Formula; Space group; System; Method; Remark; Activation energy for net-transport (non-tracer) diffusion of V along the c axis at 300 °C [eV]; log10 of the mass-transport (non-tracer) diffusion coefficient of V along the c axis in cm²/s at 100 °C; log10 of the mass-transport (non-tracer) diffusion coefficient of V along the c axis in cm²/s at 300 °C; log10 of the mass-transport (non-tracer) diffusion coefficient of V along the c axis in cm²/s at 400 °C; pre-exponential factor of the net-transport (non-tracer) diffusion coefficient of V along the c axis [cm²/s]; Activation volume of the non-tracer, net-transport diffusivity of V in the [001] direction [atomic volumes]
Al3V; I4/mmm; 0.2 at.% excess Al, D022 structure; r²SCAN + transition-state theory with r²SCAN vibrations; "this method missed its lab check on diffusion in compounds; a lower path may exist; uses lower magnetic states in which it wasn't relaxed"; 4.87; -65.5; -42.5; -36.1; 2; 1.44